{"compound": "monoclinic ordered ScI₀.₅Br₁.₅", "space_group": "C2/m", "method": "r2SCAN+rVV10", "shortest Sc–Br distance [Å]": 2.70, "shortest Sc–I distance [Å]": 2.93}
{"compound": "tetragonal AlNiTi₂", "space_group": "I4/mmm", "method": "DFT (r2SCAN)", "R at λ = 450 nm [%]": 53, "R at λ = 550 nm [%]": 49, "R at λ = 633 nm [%]": 49, "R at λ = 650 nm [%]": 50}
{"compound": "monoclinic EuO₈P₂Si", "space_group": "C2/m", "method": "DFT (r2SCAN)", "ΔE to next VB (same spin) [eV]": 0.00}
{"compound": "tetragonal GaPd₄Sc₅", "space_group": "P4/mmm", "method": "DFT (r2SCAN)", "L* value": 72, "a* coordinate in CIELAB color space": 5, "CIELAB b*": 17, "C*_ab": 17}